Simulation summary

TiN in P-62m, hexagonal was studied in LDA, where its density of states within about 0.2 eV of the Fermi energy equals 0.842 states/eV per atom.
Ag4Co in I4/m was studied in PBEsol, where its density of states within about 0.2 eV of the Fermi energy equals 0.780 states/eV per atom, its spin polarization P close to the Fermi level equals -62.94 % and its largest single-site spin moment (m_max) equals 1.707 Bohr magnetons.
rock-salt SnSb in Fm-3m was studied in PBEsol, where its density of states within about 0.2 eV of the Fermi energy equals 0.444 states/eV per atom and its Fermi velocity averaged over the Fermi surface equals 13.61 10⁵ m/s.
Mg2ScWS3O3 in P1, triclinic was studied in vdW-DF-cx (remark: doubtful: a missing or small moment may come from starting with too little spin, or none), where its density of states within about 0.2 eV of the Fermi energy equals 0.330 states/eV per atom.
Within HSE06, LaNiSb2 in P4/nmm, tetragonal (+1% biaxial strain in (110), no Poisson relaxation) is found to have a density of states within about 0.2 eV of the Fermi energy of 0.413 states/eV per atom, an energy relative to the unstrained structure of 2.556 meV per atom and a half-trace of the in-plane stress tensor (compression negative) of 1.612 GPa.
Cu5Ge in C2/m, monoclinic was studied in HISS, where its density of states within about 0.2 eV of the Fermi energy equals 0.197 states/eV per atom.
AlB2-type NbB2 in P6/mmm, hexagonal was studied in LDA, where its density of states within about 0.2 eV of the Fermi energy equals 0.336 states/eV per atom, its Fermi velocity averaged over the Fermi surface equals 8.366 10⁵ m/s, its G_VRH equals 229.4 GPa, its Young's modulus E in the Hill approximation equals 553.6 GPa, its second-order elastic constant C11 equals 647.4 GPa and its second-order elastic constant C12 equals 122.2 GPa. When it is measured, the Young's modulus is 630 GPa.
Within PBEsol, Ti3Cu2 in I4/mmm, tetragonal is found to have a density of states within about 0.2 eV of the Fermi energy of 1.065 states/eV per atom, a G_VRH of 57.45 GPa, a Young's modulus E in the Hill approximation of 151.2 GPa, a second-order elastic constant C11 of 186.2 GPa, a second-order elastic constant C12 of 108.8 GPa and a second-order elastic constant C13 of 116.6 GPa.